At the r2SCAN+rVV10 level, polar orthorhombic (Pca21) HfO2 with Lu on 6.25% of the cation sites and compensating vacancies on 1.56% of the O sites (stress-free, one quasi-random Hf30Lu2O63 cell, lowest unconstrained path found for polarization reversal in 32 formula units) (remark: not checked against measurements) shows a switching barrier of 53.7 meV per formula unit.
At the DFT (r2SCAN) level, wz-Al0.75Sc0.25N with a cation-site B concentration of 8.33% ((0001) thin film, -3% epitaxial strain, one Al32Sc12B4N48 SQS supercell, lowest unconstrained path found for ferroelectric switching of 48 f.u.) (remark: not checked against measurements) shows a switching barrier of 55.2 meV per formula unit.
At the DFT (r2SCAN) level, ferroelectric orthorhombic (Pca2_1) HfO2 with 3.12% uncompensated oxygen vacancies (per O site) ((111) film at -2% biaxial strain, Hf32O62 cell, uniform polarization reversal through the tetragonal structure) (remark: not checked against measurements) shows a switching barrier of 64.2 meV per formula unit, an energy of the reversed state relative to the start, with the dopants left in place of -1.8 meV per formula unit and a spontaneous polarization (half the charge switched along c) of 57.4 μC/cm².
At the DFT (r2SCAN) level, Ti-substituted Pca2₁ ZrO2, 6.25% of cation sites (zero pressure, single Zr30Ti2O64 SQS realization, uniform (no nucleation or domain walls) switching via Pbcm with through-plane O displacement past the cations) (remark: not checked against measurements) shows a switching barrier of 131.1 meV per formula unit, an energy of the reversed state relative to the start, with the dopants left in place of 0.1 meV per formula unit and a spontaneous polarization (half the charge switched along c) of 71.0 μC/cm².
At the DFT-LDA level, wurtzite AlN with Sc on 25% of the cation sites ((0001) film at +2% biaxial strain, one quasi-random Al36Sc12N48 cell, lowest unconstrained path found for polarization reversal in 48 formula units) (remark: not checked against measurements) shows a switching barrier of 61.0 meV per formula unit.
According to DFT (PBEsol), wurtzite Al0.67Sc0.33N alloyed with Zn and Ti at 4.17% and 4.17% of the cation sites, respectively (stress-free, one Al28Sc16Ti2Zn2N48 SQS, homogeneous ferroelectric reversal along the path through the layered-hexagonal nonpolar reference) (remark: not checked against measurements; probably an upper bound) has a switching barrier of 34.7 meV per formula unit.
At the DFT (r2SCAN) level, the polar Pca2₁ phase of Hf0.5Zr0.5O2 with 6.25 cat.% La and compensating vacancies on 1.56% of O sites (film orientation (111), biaxial strain +2%, one Hf15Zr15La2O63 SQS, switching path: uniform, via Pbcm, oxygen through the cation planes) (remark: not checked against measurements) shows a switching barrier of 156.0 meV per formula unit, an energy of the reversed state relative to the start, with the dopants left in place of 0.0 meV per formula unit and a spontaneous polarization (half the charge switched along c) of 70.9 μC/cm².
According to HSE06 on r2SCAN+rVV10 geometries, lanthanum- and germanium-doped Pca2_1 ZrO2 with the two dopants on 12.5% and 6.25% of the cation sites respectively and 3.12% of the O sites vacant for charge compensation (unstressed, one Zr26La4Ge2O62 SQS, +P to −P along the lowest unconstrained path located, 32 f.u. switched) (remark: not checked against measurements; the polar phase is strongly distorted; a more distorted form of the stress-free polar phase is lower) has a switching barrier of 89.1 meV per formula unit.
At the DFT (r2SCAN) level, Y,Ta-codoped polar orthorhombic Hf0.5Zr0.5O2 (Pca2₁) with 12.5% Y and 12.5% Ta on the cation sites (zero pressure, single Hf12Zr12Y4Ta4O64 SQS realization, uniform (no nucleation or domain walls) switching via Pbcm with through-plane O displacement past the cations) (remark: not checked against measurements) shows a switching barrier of 147.3 meV per formula unit, an energy of the reversed state relative to the start, with the dopants left in place of 0.2 meV per formula unit and a spontaneous polarization (half the charge switched along c) of 69.2 μC/cm².
At the DFT (r2SCAN) level, Gd,Nb-codoped polar orthorhombic ZrO2 (Pca2₁) with 6.25% Gd and 6.25% Nb on the cation sites (mechanically free, single SQS configuration Zr28Gd2Nb2O64, uniform polarization flip, spacer layers turn polar and polar layers turn into spacers) (remark: not checked against measurements) shows a switching barrier of 29.1 meV per formula unit, an energy of the reversed state relative to the start, with the dopants left in place of -1.9 meV per formula unit and a spontaneous polarization (half the charge switched along c) of 50.8 μC/cm².
According to r2SCAN+rVV10, polar orthorhombic (Pca21) Hf0.5Zr0.5O2 with Ge on 6.25% of the cation sites ((001) film at +1% biaxial strain, one quasi-random Hf15Zr15Ge2O64 cell, lowest unconstrained path found for polarization reversal in 32 formula units) (remark: not checked against measurements; the path passes a structure below both polar states) has a switching barrier of 10.3 meV per formula unit.
According to HSE06 on r2SCAN+rVV10 geometries, Al,Ta-codoped polar orthorhombic HfO2 (Pca2₁) with 6.25% Al and 6.25% Ta on the cation sites (unstressed, one Hf28Al2Ta2O64 SQS, +P to −P along the lowest unconstrained path located, 32 f.u. switched) (remark: not checked against measurements) has a switching barrier of 31.4 meV per formula unit.
At the DFT (r2SCAN) level, polar orthorhombic (Pca21) HfO2 with Al on 3.12% of the cation sites, Sc on 3.12% of the cation sites and compensating vacancies on 1.56% of the O sites (stress-free, one quasi-random Hf30AlScO63 cell, uniform polarization reversal with the polar and spacer layers swapping roles) (remark: not checked against measurements; another path to the same state is lower) shows a switching barrier of 62.4 meV per formula unit.
At the DFT (r2SCAN) level, polar orthorhombic (Pca21) ZrO2 with La on 6.25% of the cation sites and Nb on 6.25% of the cation sites (stress-free, one quasi-random Zr28La2Nb2O64 cell, lowest unconstrained path found for polarization reversal in 32 formula units) (remark: not checked against measurements; its saddle is one of uniform reversal) shows a switching barrier of 17.2 meV per formula unit.
At the DFT (PBEsol) level, polar orthorhombic (Pca21) HfO2 with Gd on 6.25% of the cation sites, Si on 3.12% of the cation sites and compensating vacancies on 1.56% of the O sites (stress-free, one quasi-random Hf29Gd2SiO63 cell, uniform polarization reversal with the polar and spacer layers swapping roles) (remark: not checked against measurements; includes an atom's hop to another site; the band's highest image may be no saddle; another path to the same state is lower) shows a switching barrier of 95.8 meV per formula unit.
At the DFT (r2SCAN) level, wz-AlN with a cation-site In concentration of 8.33% ((0001) thin film, -2% epitaxial strain, one Al44In4N48 SQS supercell, lowest unconstrained path found for ferroelectric switching of 48 f.u.) (remark: not checked against measurements) shows a switching barrier of 95.7 meV per formula unit.